Computed values

Compound & Space group & Method & Energy separation of the spin-split valence bands [meV] & Valence-band spin-splitting constant [eV Å] & Conduction-band spin splitting [meV] & CB spin-splitting coefficient α [eV Å] \\
\hline
Br₅Cl₂Cs₃Ge₂ & I4/mmm, no. 139 & r2SCAN + SOC & 0.00 & 0.00 & 0.00 & 0.00 \\